Calculated properties

Crystal  System  Theory  Remark  Average effective coordination number of Ti  Average Ti bond length [Å]  Mean net atomic charge of Ti from Bader analysis [e]  Bond-vector change averaged over bonds far from the dopants [Å]
antipolar Pbca ZrO2 (001) slab in vacuum (6 cation layers)  indexed on a 10.1 × 5.3 × 5.1 Å cell, clean surfaces, 1 Ti substituting for Zr per 53 Å² cell, dopants in the subsurface cation layer  r²SCAN+rVV10  not checked against measurements; includes a lasting rearrangement of the host  5.5  1.965  2.30  0.02